Crystal; Space group; Theory; Result
C4H6CuN8; P21/c; r2SCAN+rVV10; "second-order elastic constant C44 7.8 GPa; second-order elastic constant C55 8.1 GPa; second-order elastic constant C66 2.8 GPa; second-order elastic constant C15 1.1 GPa; second-order elastic constant C25 1.6 GPa; second-order elastic constant C35 1.8 GPa"
manganese iridium selenide (MnIrSe4); P2/m; r2SCAN+rVV10; "mean Bader effective charge Q_B of Mn 1.12 e; mean Bader effective charge Q_B of Ir 0.27 e; mean Bader effective charge Q_B of Se -0.35 e"
Na2Si3O7; C2/c; r2SCAN + SOC; "spin splitting ΔE_VB 0.00 meV; VB spin-splitting coefficient α 0.00 eV Å; spin splitting of the conduction band 0.00 meV; spin-splitting parameter α of the conduction band 0.00 eV Å"
cesium cobalt palladium sulfide (Cs2CoPd2S4); Fmmm; r2SCAN+rVV10; "average QTAIM atomic volume of Cs 35.7 Å^3; average QTAIM atomic volume of Co 13.3 Å^3; average QTAIM atomic volume of Pd 19.2 Å^3; average QTAIM atomic volume of S 26.4 Å^3"
PtZnEu2Ba2O8; Pnma; DFT-r2SCAN; "principal component of the electric field gradient at the zinc site 3.74 ×10²¹ V/m²; quadrupole asymmetry parameter for zinc 0.22; magnitude of the Zn quadrupole coupling constant 11.0 MHz; Zn NQR frequency ν_NQR (highest line) 3.28 MHz"
strontium manganese phosphide (SrMn4P2); Cmmm; DFT-r2SCAN; N(E_F) 0.38 per eV per atom
Sc2AuGa3 intermetallic; Pmm2; DFT-r2SCAN; total magnetic moment per atom 0.03 Bohr magnetons per atom
cesium calcium manganese fluoride (Cs4CaMn3F12); Im-3m; r2SCAN+U; largest on-site spin moment (sphere-integrated) 4.26 Bohr magnetons
EuKP3O9; P-6c2; DFT-r2SCAN; "magnitude of the Eu quadrupole coupling constant 9.68 MHz; Eu NQR frequency ν_NQR (highest line) 2.90 MHz; principal component of the electric field gradient at the phosphorus site -7.68 ×10²¹ V/m²; quadrupole asymmetry parameter for phosphorus 0.86"
InAl3Sb4; P-43m; r2SCAN+rVV10; valence-band separation E_v1 − E_v2 0.00 eV
AgCuS; Cmcm; DFT-r2SCAN; "first-order pressure coefficient of the electronic gap 47.6 meV/GPa; computed change in band gap per unit volumetric strain -2.12 eV; computed change in the smallest direct energy gap per unit volumetric strain -2.13 eV; inverse volume compressibility 44.5 GPa"
cobalt scandium titanium oxide (CoSc2TiO6); R3; r2SCAN+U shifted to the HSE06 gap; "long-wavelength index of refraction 2.14; electronic part of the relative permittivity (ε_el) 4.59; index of refraction n for 589 nm light 2.21; birefringence Δn at long wavelengths 0.065; refractive-index anisotropy at 589 nm 0.070; Abbe number 24"
Ni3PtGa3Al; R3; DFT-r2SCAN; "average QTAIM atomic volume of Ni 13.6 Å^3; average QTAIM atomic volume of Pt 20.3 Å^3; average QTAIM atomic volume of Ga 11.9 Å^3; average QTAIM atomic volume of Al 6.3 Å^3"
Hf2TiRh5 intermetallic; Pbam; DFT-r2SCAN; N(E_F) 0.47 per eV per atom
C12H12CrO6; R3; r2SCAN+rVV10 shifted to the HSE06 gap; "long-wavelength index of refraction 1.83; electronic part of the relative permittivity (ε_el) 3.35; index of refraction n for 589 nm light 1.89; birefringence Δn at long wavelengths 0.022; refractive-index anisotropy at 589 nm 0.048; Abbe number 20"
Zr3Ni2RhZn3; P-62m; DFT-r2SCAN; "average QTAIM atomic volume of Zr 14.2 Å^3; average QTAIM atomic volume of Ni 17.5 Å^3; average QTAIM atomic volume of Rh 19.4 Å^3; average QTAIM atomic volume of Zn 15.1 Å^3"